Computed values

Compound  Symmetry  Case  Theory  Remark  Result
HfSiO4  I41/amd  vacancy of Hf next to a vacancy of O, charge -3, spin 1/2, about Cs symmetry, nucleus: O with 1 Si at 1.58 Å and 1 Hf at 1.97 Å, 3.5 Å from the atom with the most spin, mean of 2 alike  PBEsol on HSE06 geometries  -  isotropic ¹⁷O HFCC -3.39 MHz; uniaxial hyperfine constant b of the oxygen-17 nucleus (A∥ = a + 2b) -1.35 MHz; electric quadrupole interaction constant eQV_zz/h of O-17 -3.37 MHz; Voronoi atomic spin population ρ 0.015 electrons
monoclinic ZrO<sub>2</sub>  P2<sub>1</sub>/c, monoclinic  Zr-site Ti, charge -2, spin 1, about C1 symmetry, nucleus: O with 2 Zr at 1.98 to 2.06 Å and 1 Ti at 2.15 Å, 2.15 Å from the atom with the most spin  r2SCAN on HSE06 geometries  in a test radical the isotropic part was over 25% off the all-electron value  isotropic ¹⁷O HFCC 1.03 MHz; uniaxial hyperfine constant b of the oxygen-17 nucleus (A∥ = a + 2b) 0.30 MHz
corundum (Al<sub>2</sub>O<sub>3</sub>)  -  vacancy-Si pair (Vac<sub>O</sub>–Si<sub>Al</sub>), charge -2, spin 1/2, about C1 symmetry, nucleus: O with 3 Al at 1.76 to 1.83 Å, 2.74 Å from the atom with the most spin  DFT-HSE06  -  isotropic ¹⁷O HFCC -57.6 MHz; uniaxial hyperfine constant b of the oxygen-17 nucleus (A∥ = a + 2b) -7.41 MHz; electric quadrupole interaction constant eQV_zz/h of O-17 3.05 MHz; quadrupole asymmetry parameter 0.58; Voronoi atomic spin population ρ 0.066 electrons; PAW-sphere s spin population of the atom 0.006 electrons
monoclinic HfO2  P21/c  interstitial B, charge +2, spin 1/2, about C1 symmetry, nucleus: O with 1 B at 1.48 Å and 3 Hf at 2.20 to 2.26 Å, 1.48 Å from the atom with the most spin  DD-PBE0 on HSE06 geometries  this charge is never the stable one  isotropic ¹⁷O HFCC -16.2 MHz; uniaxial hyperfine constant b of the oxygen-17 nucleus (A∥ = a + 2b) -6.06 MHz; electric quadrupole interaction constant eQV_zz/h of O-17 -3.12 MHz; Voronoi atomic spin population ρ 0.039 electrons
alpha-quartz SiO<sub>2</sub>  P3<sub>2</sub>21, trigonal  Ge-Al pair (Ge<sub>Si</sub>–Al<sub>Si</sub>), charge 0, spin 1/2, about C1 symmetry, nucleus: O with 1 Ge at 1.80 Å and 1 Al at 1.84 Å, with the most spin  r2SCAN on HSE06 geometries  HSE06, which gave the structure, may spread the hole too far; in a test radical the isotropic part was over 25% off the all-electron value  isotropic ¹⁷O HFCC -68.2 MHz; uniaxial hyperfine constant b of the oxygen-17 nucleus (A∥ = a + 2b) -91.7 MHz
ZnO  -  vacancy-Cu pair (Vac<sub>Zn</sub>–Cu<sub>Zn</sub>), charge 0, spin 3/2, about C1 symmetry, nucleus: O with 1 Cu at 1.90 Å and 3 Zn at 2.01 to 2.02 Å, 1.9 Å from the atom with the most spin, mean of 2 alike  DD-PBE0 on HSE06 geometries  sensitive to the k-mesh  isotropic ¹⁷O HFCC -16.5 MHz; uniaxial hyperfine constant b of the oxygen-17 nucleus (A∥ = a + 2b) -11.4 MHz; electric quadrupole interaction constant eQV_zz/h of O-17 -4.08 MHz; Voronoi atomic spin population ρ 0.214 electrons
monoclinic Ga<sub>2</sub>O<sub>3</sub>  -  Ga-site Mg, charge 0, spin 1/2, on the Ga site with 6 O at a mean 2.00 Å, about C1 symmetry, nucleus: O with 3 Ga at 1.85 to 1.93 Å, 2.78 Å from the atom with the most spin  DD-PBE0 on HSE06 geometries  -  isotropic ¹⁷O HFCC -4.33 MHz; uniaxial hyperfine constant b of the oxygen-17 nucleus (A∥ = a + 2b) -5.00 MHz; electric quadrupole interaction constant eQV_zz/h of O-17 6.66 MHz; Voronoi atomic spin population ρ 0.025 electrons
tetragonal SrTiO3  I4/mcm  vacancy of Ti, charge -3, spin 1/2, about C1 symmetry, nucleus: O with 2 Ti at 1.97 to 2.07 Å and 3 Sr at 2.70 to 2.80 Å, 2.33 Å from the atom with the most spin  PBEsol on HSE06 geometries  this charge is never the stable one; some of the distortion may be the host's own  isotropic ¹⁷O HFCC -32.8 MHz; uniaxial hyperfine constant b of the oxygen-17 nucleus (A∥ = a + 2b) -47.8 MHz; electric quadrupole interaction constant eQV_zz/h of O-17 -4.65 MHz; Voronoi atomic spin population ρ 0.312 electrons
anatase TiO2  I41/amd  N on O's site next to interstitial H, charge +1, spin 1/2, about Cs symmetry, nucleus: O with 3 Ti at 1.94 to 1.96 Å, 2.9 Å from the atom with the most spin, mean of 2 alike  DD-PBE0 on HSE06 geometries  this charge is never the stable one  isotropic ¹⁷O HFCC -5.19 MHz; uniaxial hyperfine constant b of the oxygen-17 nucleus (A∥ = a + 2b) -5.04 MHz; electric quadrupole interaction constant eQV_zz/h of O-17 -1.24 MHz; Voronoi atomic spin population ρ 0.029 electrons
monoclinic ZrHfO<sub>4</sub>  Pc, monoclinic  Hf-site Cu, polar orthorhombic phase, Hf and Zr in alternate (001) planes, charge -1, spin 1, about C1 symmetry, nucleus: O with 1 Cu at 2.07 Å, 2 Zr at 2.14 to 2.28 Å and 1 Hf at 2.25 Å, 2.07 Å from the atom with the most spin  r2SCAN on HSE06 geometries  in a test radical the isotropic part was over 25% off the all-electron value  isotropic ¹⁷O HFCC -24.8 MHz; uniaxial hyperfine constant b of the oxygen-17 nucleus (A∥ = a + 2b) -11.0 MHz
MgO  -  H-vacancy pair (H<sub>i</sub>–Vac<sub>Mg</sub>), charge +1, spin 1, about Cs symmetry, nucleus: O with 5 Mg at 2.05 to 2.09 Å, 3.03 Å from the atom with the most spin, mean of 2 alike  DFT-HSE06  HSE06, which gave the structure, may spread the hole too far  isotropic ¹⁷O HFCC -6.10 MHz; uniaxial hyperfine constant b of the oxygen-17 nucleus (A∥ = a + 2b) -8.66 MHz; electric quadrupole interaction constant eQV_zz/h of O-17 -1.60 MHz; quadrupole asymmetry parameter 0.35; Voronoi atomic spin population ρ 0.116 electrons; PAW-sphere s spin population of the atom 0.003 electrons
rutile SnO<sub>2</sub>  P4<sub>2</sub>/mnm, tetragonal  vacancy-Al pair (Vac<sub>O</sub>–Al<sub>Sn</sub>), charge +2, spin 1/2, about Cs symmetry, nucleus: O with 1 Al at 2.03 Å and 2 Sn at 2.24 to 2.26 Å, with the most spin  DD-PBE0 on HSE06 geometries  -  isotropic ¹⁷O HFCC -53.5 MHz; uniaxial hyperfine constant b of the oxygen-17 nucleus (A∥ = a + 2b) -128 MHz; electric quadrupole interaction constant eQV_zz/h of O-17 -12.6 MHz; Voronoi atomic spin population ρ 0.868 electrons
monoclinic ZnGaInO<sub>4</sub>  P2/m, monoclinic  Ga-site Os, Ga and Zn ordered in rows, charge +2, spin 1/2, about Cs symmetry, nucleus: O with 1 Ga at 1.93 Å, 2 Zn at 2.05 Å and 1 Os at 2.06 Å, 2.06 Å from the atom with the most spin  PBEsol on HSE06 geometries  -  isotropic ¹⁷O HFCC 4.90 MHz; uniaxial hyperfine constant b of the oxygen-17 nucleus (A∥ = a + 2b) -3.30 MHz; electric quadrupole interaction constant eQV_zz/h of O-17 -1.97 MHz; Voronoi atomic spin population ρ 0.024 electrons
bixbyite In2O3  Ia-3  N on O's site next to interstitial H, charge +1, spin 1/2, about C1 symmetry, nucleus: O with 4 In at 2.15 to 2.23 Å, 2.82 Å from the atom with the most spin  PBEsol on HSE06 geometries  this charge is never the stable one  isotropic ¹⁷O HFCC -9.25 MHz; uniaxial hyperfine constant b of the oxygen-17 nucleus (A∥ = a + 2b) -11.7 MHz; electric quadrupole interaction constant eQV_zz/h of O-17 0.74 MHz; Voronoi atomic spin population ρ 0.070 electrons
α-quartz GeO2  P3121  vacancy of Ge, charge -3, spin 1/2, about C1 symmetry, nucleus: O with 2 Ge at 1.74 to 1.91 Å, part of the defect, 3.72 Å from the atom with the most spin  r2SCAN on HSE06 geometries  this charge is never the stable one; in a test radical the isotropic part was over 25% off the all-electron value  isotropic ¹⁷O HFCC -0.13 MHz; uniaxial hyperfine constant b of the oxygen-17 nucleus (A∥ = a + 2b) -0.37 MHz